DFT results

Calculations on SiGe in P3m1, no. 156 with GFN1-xTB (tight binding) yield a G_VRH of 38.50 GPa, a VRH Young's modulus of 98.95 GPa, a second-order elastic constant C11 of 134.1 GPa, a second-order elastic constant C12 of 54.39 GPa and a second-order elastic constant C13 of 41.72 GPa.

With PBE+D3(BJ), we obtain for BiSbSe₂Te in R3m, no. 160 an electron band mass of 0.18 m_0.